Calculated properties

Q: What does r2SCAN+rVV10 give for beta-aluminum telluride?
A: The volume is 33.2 Å³/atom.

Q: What does r²SCAN give for Ba3Ti3O8 (Cmmm)?
A: The volume is 13.7 Å³/atom.

Task: estimate the r2SCAN+rVV10 result for NaAlTe₂ (I4/mcm, #140).
Answer: volume 28.7 Å³/atom

Task: estimate the r2SCAN+rVV10 result for Fe₂Al₂Se₅ (P3̄m1, #164).
Answer: volume 22.0 Å³/atom

Q: What does r2SCAN+rVV10 give for DyWB₄ (Pbam, #55)?
A: The volume is 10.5 Å³/atom.

Q: What does r2SCAN+rVV10 give for Mg₃Ni₂Al₉ (Immm, #71)?
A: The volume is 16.4 Å³/atom.

Task: estimate the r2SCAN+rVV10 result for GdAgTe₂ (P4̄2₁m, #113).
Answer: volume 29.8 Å³/atom

Q: What does r2SCAN+rVV10 give for AgCd₃ (P6̄m2, #187)?
A: The volume is 19.6 Å³/atom.